r2SCAN+U run on monoclinic Ba2SrY2Cu2PtO10 [#12] finished: sizes of spin moments (with spin-orbit coupling, Cu) = 0.64 μB
r²SCAN run on monoclinic YPu5P6 [#12] finished: sizes of spin moments (with spin-orbit coupling, Pu) = 4.43 μB, net spin moment (with spin-orbit coupling) = 23.89 μB per formula unit
r2SCAN+rVV10 run on monoclinic KAgPuS3 [#11] finished: sizes of spin moments (with spin-orbit coupling, Pu) = 3.82 μB
r²SCAN run on monoclinic Ce3Y2ThS6 [#12] finished: sizes of spin moments (with spin-orbit coupling, Ce) = 0.97 μB
r²SCAN run on rhombohedral CePtAl4Ge2 [#166] finished: sizes of spin moments (with spin-orbit coupling, Ce) = 0.99 μB
r²SCAN run on Ca2NiRh4Sb3 [P-4m2] finished: sizes of spin moments (with spin-orbit coupling, Ni) = 0.75 μB, net spin moment (with spin-orbit coupling) = 1.04 μB per formula unit
r2SCAN+U+rVV10 run on Tl2MnF5·H2O [Cmcm] finished: sizes of spin moments (with spin-orbit coupling, Mn) = 3.28 μB
r²SCAN run on cubic neptunium hexaboride [#221] finished: sizes of spin moments (with spin-orbit coupling, Np) = 3.61 μB